TiW2MnFe5Al3 in I-4m2 was studied in r2SCAN, where its theoretical E_g equals 0.16 eV.
Within r2SCANh, TlAgZn7Be7S16 in P1 is found to have a theoretical E_g of 1.83 eV.
wurtz-stannite Li2CdGeO4 was studied in HSE06, where its theoretical E_g equals 4.17 eV.
Within r2SCAN, Mn5Sc3Ti4O16 in Pm is found to have a theoretical E_g of 0.18 eV.